DFT results

According to DFT-LDA, C$_6$H$_7$N$_3$O$_3$ in P2$_1$/c ((001) biaxial strain, ε = +0.8%) has a calculated smallest direct gap of 3.033 eV. At the DFT (PBEsol) level, BaMg$_2$Ag$_3$ in P4/mmm shows an elastic constant C44 of 27.10 GPa and a Poisson's ratio (Hill average) of 0.321. At the DFT (PBEsol) level, CdSb2O6 in P-31m shows a formation energy of -1.47 eV/atom. According to DFT (r2SCAN), CaNiAl$_3$O$_7$ in Cmme has a magnetic moment of 0.00 μB/atom. According to hybrid DFT (HSE06), MgHgZn$_2$TeSe$_3$ in Cm ((001) biaxial strain, ε = +1.5%) has an electron effective mass of 0.13 m_e. At the SevenNet-l3i5 (machine-learned potential) level, Tl3SeO4F in I4/mcm shows a lowest optical phonon at the zone centre (negative if imaginary) of -51.35 cm⁻¹. At the hybrid DFT (HSE06) level, Ga$_6$PAs$_5$ in C2 (under uniaxial strain of +2% in the [100] direction) shows an electron effective mass of 0.07 m_e. According to hybrid DFT (HSE06), Sr2MnWO6 (strontium manganese tungsten oxide) in P21/c, no. 14 (+2.4% biaxial strain in the (100) plane, other dimensions held) (remark: not the ground state) has a calculated band gap of 2.92 eV. At the DFT (r2SCAN) level, TlIF6 in R-3m shows an electron effective mass of 1.35 m_e. According to DFT (PBEsol), Co$_4$Al$_3$Ga in P4/mmm (under 10 GPa pressure) has a volume of 10.8 Å³/atom. At the MACE-MPA-0 (machine-learned potential) level, Sc$_2$RhCoGa$_4$ in Amm2 shows a formation energy of -0.67 eV/atom. According to r2SCAN+rVV10, ScTaCo in P4/nbm has a density of states within about 0.4 eV of the Fermi level of 1.045 states/eV per atom.